First-principles data

compound	symmetry	case	theory	result
WMo3S2Te6	Cm	neutral Mo-on-Te antisite (site 2 of 6), 24-atom cell	HSE06	computed ε(lowest unoccupied) − ε(highest occupied) 0.060 eV
As2 Ga3 In1 N2	R3m, no. 160	-	BLYP	computed ε(lowest unoccupied) − ε(highest occupied) 0.000 eV
Cd1 Hg4 S2 Se3	Imm2, no. 44	neutral vacant Hg site (site 1 of 4), supercell size: 30 atoms	BEEF-vdW	computed ε(lowest unoccupied) − ε(highest occupied) 0.000 eV
Al3 In3 N4 P2	P1, no. 1	Ge at the P position (next to 4 Al), substituted fraction x = 1/4	HSE06	computed ε(lowest unoccupied) − ε(highest occupied) 0.000 eV
delafossite LaCuO2	R-3m, no. 166	Eu at the La position, 6.25% Eu substitution	HISS	computed ε(lowest unoccupied) − ε(highest occupied) 3.786 eV; total spin magnetic moment of the cell 6 μB; largest atomic spin magnetic moment 5.965 μB
LaMoO4F (lanthanum fluoride molybdate)	C2/m, no. 12	N at the O position (site 1 of 3), substituted fraction x = 1/16	PBEsol0	computed ε(lowest unoccupied) − ε(highest occupied) 3.003 eV; total spin magnetic moment of the cell 1 μB; largest atomic spin magnetic moment 0.572 μB
Cd4 Li1 Pb11 Te16	Cm, no. 8	-	HSE06	computed ε(lowest unoccupied) − ε(highest occupied) 0.000 eV
ZrGeO4 (zirconium germanate)	I41/a, no. 88	Pd at the Ge position, substituted fraction x = 1/4	TASK	computed ε(lowest unoccupied) − ε(highest occupied) 1.737 eV